Simulation summary

r2SCAN shifted to the HSE06 gap run on BaZnOS [P3m1] finished: refractive index for 589 nm light polarised normal to the c axis = 2.26, refractive index at 589 nm for light polarized along c = 2.05
r²SCAN run on rock salt holmium monoselenide [Fm-3m, cubic] finished: DOS at EF = 0.46 per eV per atom
r2SCAN+rVV10 run on C3H10CdCl3N [Pnma, orthorhombic] finished: minimum N–H interatomic distance = 1.04 Å, minimum H–C interatomic distance = 1.09 Å, minimum H–Cl interatomic distance = 2.16 Å, minimum Cd–Cl interatomic distance = 2.61 Å
r²SCAN run on Sc5Co2Sb [I4/mcm, tetragonal] finished: total magnetic moment per atom = 0.02 Bohr magnetons per atom
r2SCAN+SOC run on strontium thiogallate [Cccm, orthorhombic] finished: band gap Eg including spin-orbit coupling (r2SCAN) = 3.14 eV [experiment: SrGa2S4 (orthorhombic, Fddd): band gap = 4.4 eV]
r²SCAN run on MnPd6In [P4/mmm, tetragonal] finished: elastic stiffness constant C11 = 194 GPa, elastic stiffness constant C12 = 147 GPa, elastic stiffness constant C13 = 146 GPa, elastic stiffness constant C33 = 190 GPa, elastic stiffness constant C44 = 74.2 GPa, elastic stiffness constant C66 = 75.2 GPa
r2SCAN+U+rVV10 run on vanadium tetrafluoride [C2/m, monoclinic] finished: effective DOS Nv (T = 300 K) = 2.2e+21 cm⁻³, ΔE to next VB (same spin) = 1.88 eV, separation of the valence-band edges of the two spin channels = 2.03 eV
r²SCAN run on ordered W0.5Mo0.5 [P21/m, monoclinic] (remark: metallic, and in good metals electrons carry most of the heat) finished: Wiedemann–Franz estimate of κe at T = 300 K = 130 W/mK, K/G = 2.07, vl = 5.76 km s⁻¹, transverse elastic wave velocity vt = 3.12 km s⁻¹, average speed of sound = 3.48 km s⁻¹, Debye temperature θD = 414 K, minimum phonon thermal conductivity = 1.1 W/mK